{"compound": "LaPtRhGe2 (100)", "space_group": "P4/nmm, #129", "system": "8.5 Å thick film", "method": "r2SCAN+SOC", "work function [eV]": 4.04}